Calculated properties

DFT (PBEsol) gives InGeBi (No. 62) (remark: doubtful) a density of states within about 0.4 eV of the Fermi level of 0.456 states/eV per atom. rev-vdW-DF2 predicts that Mo$_3$TiSSe$_7$ (No. 8) has a density of states within about 0.4 eV of the Fermi level of 0.391 states/eV per atom. DFT-LDA predicts that Rh$_2$UGe$_2$ (No. 139) (+2.4% uniaxial strain along [100]) has a density of states within about 0.4 eV of the Fermi level of 1.670 states/eV per atom, a largest spin moment on one atom of 1.796 μB, an energy relative to the unstrained cell of 4.263 meV/atom and a uniaxial stress, positive in tension of 3.203 GPa. r2SCAN meta-GGA gives Ti3Se5 (C2/c) (remark: doubtful: the average over energy may be far from the value at the Fermi level itself, and can even change the other way) a density of states within about 0.4 eV of the Fermi level of 0.676 states/eV per atom. r2SCAN meta-GGA gives Co$_7$Ir$_5$ (No. 156) (remark: not the ground state) a density of states within about 0.4 eV of the Fermi level of 0.827 states/eV per atom, a spin polarisation near the Fermi level of -30.10 % and a largest spin moment on one atom of 2.136 μB. r2SCAN+rVV10 gives Sn₂MoHfSe₈ (C2/m) a density of states within about 0.4 eV of the Fermi level of 0.374 states/eV per atom, a spin polarisation near the Fermi level of 41.11 % and a largest spin moment on one atom of 1.708 μB. HSE06 hybrid DFT predicts that Zn$_6$NbZr (No. 38) has a density of states within about 0.4 eV of the Fermi level of 0.405 states/eV per atom. rVV10 gives NbZrSe$_3$Te (No. 6) (+3% biaxial strain in the (001) plane) a density of states within about 0.4 eV of the Fermi level of 0.616 states/eV per atom, an energy relative to the unstrained cell of 16.35 meV/atom and a mean in-plane stress, positive in tension of 3.185 GPa.